Calculated properties

DFT-r2SCAN predicts that a neutral vacant zinc site (Va_{Zn}) (site 4 of 4) in Zn7SSe6 [Imm2, orthorhombic] (28-atom cell, from the pure elements) has a ΔEf of 3.70 eV. rMS-RPBEl gives a neutral phosphorus-on-niobium antisite (P_{Nb}) (site 2 of 5) in Ta3Nb5P8 [Cm, monoclinic] (32-atom cell, from the pure elements) (remark: doubtful: it includes the strain energy of another functional's geometry) a ΔEf of 4.59 eV. DFT-HSE06 gives a neutral hydrogen interstitial (H_{i}) in SrFeO2Cl [C2/m, monoclinic] (30-atom cell, from the pure elements) (remark: not the ground state; doubtful: it includes the strain energy of another functional's geometry) a ΔEf of 0.28 eV. DFT-HSE06 gives a neutral vacant sulfur site (Va_{S}) (next to 2 Cd and 2 Zn) in Cd2ZnS2Se [R3, rhombohedral] (48-atom cell, from the pure elements) (remark: doubtful: it includes the strain energy of another functional's geometry) a ΔEf of 2.89 eV. DFT-PBEsol predicts that a neutral vacant germanium site (Va_{Ge}) (site 4 of 4) in Ge4Si [C2/m, monoclinic] (30-atom cell, Si-rich) has a ΔEf of 2.57 eV. DFT-HSE06 gives a neutral tantalum-on-vanadium antisite (Ta_{V}) (5-fold site) in Ta3V7Ge6 [P-62m, hexagonal] (32-atom cell, from the pure elements) (remark: doubtful: it includes the strain energy of another functional's geometry) a ΔEf of -0.19 eV. DFT-r2SCAN gives a neutral vacant bromine site (Va_{Br}) in RbLiAg2Br4 [I222, orthorhombic] (32-atom cell, from the pure elements) a ΔEf of 3.48 eV. SCAN predicts that a neutral vacant tin site (Va_{Sn}) (site 1 of 2) in Mg3Sn2ZnO6 [Pm, monoclinic] (24-atom cell, from the pure elements) (remark: doubtful: it includes the strain energy of another functional's geometry) has a ΔEf of 1.61 eV. DFT-PBEsol gives a neutral tungsten-on-silicon antisite (W_{Si}) (site 1 of 2) in WTi2Si2C5 [R3m, rhombohedral] (40-atom cell, from the pure elements) a ΔEf of 1.29 eV. PET-OMAD-S (machine-learned potential) predicts that a neutral Sn interstitial in TiSn2TaSe8 [C2/m] (24-atom cell, from the pure elements) (remark: doubtful: it includes the strain energy of another functional's geometry) has a ΔEf of 0.20 eV. MS-B86bl gives a neutral tin self-interstitial (Sn_{i}) in TaSn2S4Se2 [P-3m1, trigonal] (36-atom cell, from the pure elements) (remark: doubtful: it includes the strain energy of another functional's geometry) a ΔEf of 0.90 eV. DFT-PBEsol gives a neutral N vacancy (site 1 of 3) in GaAlBN3 [Cmc21] (24-atom cell, from the pure elements) a ΔEf of 4.59 eV.